First-principles data

Crystal; Space group; System; Method; Remark; Specific surface energy [J/m^2]
SnSiC2; #122; (110)-oriented surface, slab thickness = 8.4 Å; rev-vdW-DF2; doubtful: it includes the strain energy of another functional's geometry; 2.59
Mo2C; #164; (11-20)-oriented surface, slab thickness = 6.1 Å; PBE; -; 3.01
Mg2Zn3S5; #160; (11-20)-oriented surface, slab thickness = 3.9 Å; PBEsol; -; 0.45
Mg4SiGe; #123; (101)-oriented surface, slab thickness = 3.6 Å; r2SCAN; -; 0.70